Simulation summary

Hg₅Zn₃Te₈ (mercury zinc telluride) (#1), Zn_Te× (site 4 of 8), 32-atom cell; Hartree-Fock (remark: doubtful); computed largest E_g near the Fermi energy: 3.270 eV; computed E_LUMO − E_HOMO: 3.270 eV
intermetallic CoAl₂ (#123), Va_Co×, 24-atom cell; r2SCAN; electronic density of states near the Fermi level (within about 0.4 eV): 0.415 states/eV per atom
SmCoGe (Pnma), (100) surface, 10.9 Å film; PBEsol; mean nearest-neighbour distance: 2.471 angstrom; distance between the top and bottom atomic planes of the slab: 10.04 angstrom; shortest nearest-neighbor distance: 2.271 angstrom
BeCdSe₂ (beryllium cadmium selenide) (#26), (010) surface, 13.9 Å film; PBEsol; surface energy: 0.42 J m-2
intermetallic La₂Pd₆Al(10-10) surface (#164), 19.8 Å film; PBEsol; surface energy: 1.43 J m-2
InSiS3 (P-31m), sheet, 3 layers; HSE06+D3; ionization potential: 6.84 eV
Rb₂NaRhF₆ (rubidium sodium rhodium fluoride) (#225), (110) surface, 9.0 Å film; PET-MAD-S 1.6+D3(BJ) (machine-learned potential); surface energy: 0.68 J m-2
LaYGeSe (#160); MS1 (remark: doubtful: it includes the strain energy of another functional's geometry); heat of formation: -1.49 eV per atom
NbW₃Se₇Te (#156); LDA; electronic density of states near the Fermi level (within about 0.4 eV): 0.267 states/eV per atom
Cr3Si-type Nb₃Si, Sn_Si, 1 in 8; PBEsol; electronic density of states near the Fermi level (within about 0.4 eV): 1.058 states/eV per atom
diindium selenide (#194); PBEsol; heat of formation: -0.27 eV per atom
La₄As₂TeS (#74), Va_Te×, 32-atom cell, from the pure elements; AM05 (remark: doubtful: it includes the strain energy of another functional's geometry); defect formation energy: 3.94 eV